DFT results

An O atom (bonded to 3 In and 1 Zn; 2.91 Å from the defect) at an O vacancy holding one H (charge +1; as H on metal; the missing O was bonded to 4 In; nearest metals In at 2.2 Å, In at 2.3 Å, In at 2.5 Å, In at 2.7 Å and Zn at 2.9 Å) in amorphous indium-zinc oxide (5:1 In:Zn) was studied in HSE06 on r²SCAN geometries (remark: such values missed their lab check; a learned potential made the glass), where its nuclear quadrupole coupling constant C_Q of ¹⁷O equals 5.37 MHz.

Within binary-encounter-Bethe (BEB) theory on Hartree-Fock orbitals with an ωB97M-V threshold, gaseous SiMe3(CF3) (name: trimethyl(trifluoromethyl)silane) (remark: not checked against measurements) is found to have a σ_ion (total, electron impact, 100 eV) of 15.2 Å², a σ_ion (total, electron impact, 200 eV) of 12.7 Å², a σ_ion (total, electron impact, 500 eV) of 7.80 Å² and a σ_ion (total, electron impact, 1000 eV) of 4.82 Å².

Within RPBE on r²SCAN+rVV10 geometries, Co adatom on freestanding h-BN monolayer with a one-ring, six-atom pore, 6 rim atoms each bonded to one H (remark: the same calculation in r2SCAN+rVV10 missed its lab check) is found to have an Eb at the lowest-energy site, relative to the free atom (positive = bound) of 0.27 eV, an energy at the penetration transition state, referenced to the free atom of -0.14 eV, an energy of the most strongly bound site measured from the adatom state on the pristine sheet of -0.26 eV and an energy difference between the penetration transition state and an adatom on the pristine sheet, positive if the transition state is higher of -0.14 eV.

Within transition-state theory on HSE06-D3(BJ)//r²SCAN+rVV10, the reaction [C6H13S]* + HfCl4 → Cl* + [C6H13S]HfCl3 at a full inhibitor layer of hexanethiol (bound by HexSH + OH* → C6H13S* + H2O; 4.2 per nm²), less one molecule per cell, on amorphous HfO2 with 6.7×10¹⁴ OH/cm² (A = 1.19 nm², P = 10 Pa) (remark: not checked against measurements; a lower path may exist; from a constrained structure, not a true saddle; in the adsorbed product the ligand only bridges to the surface; one patch of a glass that a learned potential made; the products lie above the transition state; the separated products may be too high; the top may be a constrained point on the way into the layer; with estimated vibrations) is found to have a lg(r_net / s⁻¹) per site, competing pathways excluded, T = 150 °C of -8.0, a lg(r_net / s⁻¹) per site, competing pathways excluded, T = 250 °C of -2.8 and a lg(r_net / s⁻¹) per site, competing pathways excluded, T = 350 °C of 0.7.

the reactant complex of the gas-phase reaction Si(CH3)3(OCH3) + Si(OH)2(OSiH3)2 → Si(CH3)3(OSi(OH)(OSiH3)2) + CH3OH (singlet; second reactant: a molecular model of a geminal silanol; surface modeled: silica) was studied in ωB97X-D3(BJ), where its relative entropy at 298 K and 1 bar (vs. separated reactants) equals -187.3 J/(mol K) and its net Hirshfeld charge on the first reactant moiety equals 0.12 e.

Within DFT (r2SCAN), Ru-site Rh in amorphous Ru50Ti50 (site-averaged) (remark: this method missed its lab check; a learned potential made the glass; sites were chosen for an easy hop of the host's atom) is found to have an activation energy offset from ruthenium self-diffusion by vacancy hopping (migration energy difference minus vacancy binding energy) of -0.25 eV.

A Sb-on-Cd substitution (SbCd) in hawleyite (cadmium sulphide) was studied in DD-RSH-CAM (remark: a charge may not be stable), where its ZPL position for electron capture by a center of charge +2 equals 1.77 eV, its Franck–Condon shift for electron capture at charge +2 equals 0.61 eV, its average phonon energy ⟨ħω⟩ for electron trapping at a defect of charge +2 equals 34 meV, its lower limit on the Huang–Rhys factor for electron capture by a center of charge +2 equals 18.0, its classical barrier for nonradiative electron capture in the +2 charge state equals 0.55 eV and its PL peak position for radiative electron capture by the +2 charge state equals 1.16 eV.

Within LC-ωPBE-D3(BJ)/SMD//B3LYP-D4 with no outer waters, the reaction of [Ni(H2O)6]²⁺ with C7H3NO4²⁻ in water to give [Ni(C7H3NO4)(H2O)3] and 3 H2O (ligand, in any protonation state: dipicolinate) (remark: the same calculation in ωB97M-V/SMD missed its lab check; the method's mean absolute error on like measurements is 8.8 log units) is found to have a log K for binding at 25 °C of 22.0.

the gas-phase reaction W(NtBu)2H(NMe2) → W(NtBu)2 + HNMe2 was studied in CCSD(T)//PBE0-D3(BJ) (remark: not checked against measurements; the saddle lies below the separated products), where its ΔH^‡(298 K), single step equals 209.3 kJ mol⁻¹.

an isolated pair of neutral Cu and Rh atoms (lowest electronic state found, classical scattering by the repulsive part of the potential, Cu striking Rh at rest, by laboratory energy) was studied in scalar-relativistic r²SCAN (remark: not checked against measurements), where its elastic stopping cross section at 162 eV equals 302 eV Å², its elastic stopping cross section at 485 eV equals 578 eV Å², its elastic stopping cross section at 1618 eV equals 1070 eV Å² and its elastic stopping cross section at 4853 eV equals 1770 eV Å².

Within RPBE on rescaled r²SCAN geometries, a free-standing 0.87 nm diameter [100] nanowire of Au [Fm-3m] (14 atoms per repeat, 300 K, current along the wire) (remark: not checked against measurements; partly reconstructed from the ideal cut) is found to have a ballistic conductance Gb with EF shifted by -0.2 eV of 6.54 G₀, a ballistic conductance Gb with EF shifted by -0.1 eV of 7.72 G₀, a ballistic conductance Gb with EF shifted by +0.1 eV of 7.37 G₀ and a ballistic conductance Gb with EF shifted by +0.2 eV of 3.35 G₀.

Within DD-PBE0 on HSE06 geometries, a Ti-on-Si substitution (TiSi) in β-silicon nitride (charge -2, spin 1, about Cs symmetry, nucleus: Si with 4 N at 1.65 to 1.77 Å, 2.82 Å from the atom with the most spin) is found to have a Voronoi atomic spin population ρ of 0.023 electrons.

the reaction PbOF(g) + e⁻ → PbO(g) + F⁻(g) was studied in r²SCAN-D4//ωB97X-D3(BJ) (remark: not checked against measurements), where its thermochemical onset at 0 K equals -0.31 eV.

Within RPBE, the Σ81 (778)[1-10] symmetric tilt grain boundary in bcc W (remark: the same calculation in r2SCAN missed its lab check) is found to have a GB energy of 2.382 J m-2.

the reaction Ru(C6H6)(chd)(g) + 6 Al(C2H5)3(g) → RuAl6(s) + 2 C6H6(g) + 17/2 C2H4(g) + 19/2 C2H6(g) + 1/2 H2(g) (chd: 1,3-cyclohexadiene) was studied in RPBE//rev-vdW-DF2 (remark: this method missed its lab check, putting depositions too far uphill), where its electronic contribution to the reaction energy equals -4.86 eV, its ΔG_rxn (200 °C, each gas at 1 bar) equals -13.25 eV, its ΔG_rxn (300 °C, each gas at 1 bar) equals -14.88 eV and its ΔG_rxn (400 °C, each gas at 1 bar) equals -16.46 eV.

wurtzite AlN with Ga on 12.5% of the cation sites and Lu on 12.5% of the cation sites (stress-free, one quasi-random Al36Ga6Lu6N48 cell) was studied in r²SCAN+rVV10, where its average Bader charge per Al atom equals 2.49 e, its average Bader charge per Lu atom equals 1.92 e, its average Bader charge per Ga atom equals 1.64 e and its average Bader charge per N atom equals -2.32 e.

the sublimation of BiI3 (layered R-3 structure, 2 f.u. per primitive cell) was studied in PBE0-D4//rev-vdW-DF2 (remark: the same calculation in rev-vdW-DF2 missed its lab check on differences between like compounds), where its sublimation energy at 0 K without ZPE equals 166.9 kJ mol⁻¹, its molar enthalpy of sublimation at T = 298 K equals 162.0 kJ mol⁻¹ and its dispersion component (D4) of the static energy of sublimation equals 106.0 kJ mol⁻¹.

Within r²SCAN+rVV10 on rev-vdW-DF2 geometries, an ordered monolayer of the carboxylic acid C11H5F17O2 (R-COOH → RCOO* + ½ H2, R = 1H,1H,2H,2H-perfluorodecyl) on bare Cu(111) surface (Γ = 3.04 molecules nm⁻², 1/cell) (remark: this kind of calculation missed its lab check; such changes were mostly too negative) is found to have a Φ_coated − Φ_uncoated of 0.83 eV.

Within DD-r²SCAN, a Ru-on-Si substitution (RuSi) in 4H-silicon carbide (lowest formation energy configuration for each q) (remark: not checked against measurements) is found to have a (-/0) charge transition level above the VBM of 2.84 eV, a ∂(ε(0/-1) − E_VBM)/∂P of 7 meV/GPa and a pressure coefficient of EC − ε(0/-1) of -4 meV/GPa.

Within hybrid DFT (HSE06), a substitutional nitrogen impurity (N_O) in an amorphous oxide of In and Ga in the atomic ratio 1:2 (O site with bond lengths of 1.89, 2.10 Å (O–Ga) and 2.21, 2.24 Å (O–In) before defect formation, εF at the CBM, μ = ½E(N2) and ½E(O2)) (remark: a learned potential made the glass; not checked against measurements, and a related check on crystals missed; a single hole may be bound too weakly; one site in one model) is found to have an E^f (q = 0) of 4.57 eV.

Interstitial B in C [Fd-3m] (charge +1) was studied in DFT (r2SCAN), where its on-site spring constant k_min of boron in the most compliant direction equals 10.8 eV/Å², its on-site IFC of B (intermediate axis) equals 51.8 eV/Å² and its on-site IFC of B (stiffest axis) equals 77.9 eV/Å².

An ordered monolayer of the thiol C4H10S (R-SH → RS* + ½ H2, R = butyl) on bare Rh(111) surface (Γ = 5.36 molecules nm⁻², 1/cell) was studied in r²SCAN+rVV10 on rev-vdW-DF2 geometries (remark: not checked against measurements), where its grafting energy per molecule from the vapour onto the ungrafted surface (favourable when negative) equals -2.26 eV and its work function Φ of the uncoated substrate equals 5.25 eV.

H2* on Ir(111) at an EtCp precoverage of 2.5 nm⁻² (slab cell with a surface area of 1.61 nm²) was studied in r²SCAN+rVV10//rev-vdW-DF2 (remark: the same calculation in rev-vdW-DF2 missed its lab check on clean surfaces; it may split as it lands; the clean surface's cell may differ in width), where its adsorption energy difference from the bare surface (positive if weaker) equals -0.04 eV.

The reaction Hf(MeCp)2Me(OMe) → C14H19HfO* + H* (by C-H scission; Hf(MeCp)2Me(OMe) = methoxo(methyl)bis(methylcyclopentadienyl)hafnium) at a full inhibitor layer of 3-hexyne (bound by hexyne → C6H9* + ½ H2; 3.2 per nm²) on clean Ru(0001) surface (A = 1.57 nm², P = 10 Pa) was studied in transition-state theory on r²SCAN+rVV10 (remark: not checked against measurements; a product has no bond to the surface, and might desorb; assumes that the H is carried off; with estimated vibrations), where its lg(r_net / s⁻¹) per site, competing pathways excluded, T = 150 °C equals -18.2, its lg(r_net / s⁻¹) per site, competing pathways excluded, T = 250 °C equals -15.6 and its lg(r_net / s⁻¹) per site, competing pathways excluded, T = 350 °C equals -13.8.